Calculated properties

HSE06 run on Pd5Ni7 [Cmmm] (remark: doubtful: the cell isn't fully relaxed) finished: magnetization M = 0.71 Bohr magnetons per atom
PBEsol run on nickel(II) niobate (NiNb2O6) [P-421m, #113] finished: magnetization M = 0.22 Bohr magnetons per atom
r2SCAN run on NiLi2Br5 [Cm, #8], (010)-plane biaxial strain: +0.8% finished: magnetization M = 0.00 Bohr magnetons per atom
r2SCAN run on ordered MnS0.5Te0.5 [Pmc21, #26] finished: magnetization M = 2.50 Bohr magnetons per atom
PBEsol run on VTiO4 [I-4m2, #119] finished: magnetization M = 0.16 Bohr magnetons per atom
HSE06 run on Co5Mn4 [I4/mmm, #139], uniaxially strained by +3.6% along [100], zero transverse strain finished: magnetization M = 2.65 Bohr magnetons per atom
PBEsol+SOC run on UPt2Ge2 [I4/mmm] finished: magnetization M = 0.00 Bohr magnetons per atom
HSE06 run on Sc3FeS6 [R-3] (remark: doubtful: the run may have ended in a false, metastable or unconverged electronic or spin state) finished: magnetization M = 0.40 Bohr magnetons per atom
PBEsol run on GaCoNiV [F-43m, #216], constrained to the VIrCoGa lattice finished: magnetization M = 0.32 Bohr magnetons per atom
SCAN+rVV10 run on AgCr4MnSe8 [F-43m] finished: magnetization M = 1.14 Bohr magnetons per atom
LDA run on GaFe6Si [R-3m, #166] finished: magnetization M = 1.39 Bohr magnetons per atom
TM run on PtCr2WC [P4/mmm, #123], constrained to the WCr2PtN lattice finished: magnetization M = 0.00 Bohr magnetons per atom
PBEsol run on Ni5CoFe4Mn2 [Pmm2, #25], [010] axis strained uniaxially by +0.5% finished: magnetization M = 1.22 Bohr magnetons per atom
PBEsol run on NiAg2Ir [I4/mmm, #139], constrained to the IrCo2Ni lattice finished: magnetization M = 0.00 Bohr magnetons per atom
r2SCAN run on CrPSe3 [C2/m] finished: magnetization M = 0.53 Bohr magnetons per atom
HSE12 run on ZnMn2W [P4/mmm, #123] finished: magnetization M = 1.44 Bohr magnetons per atom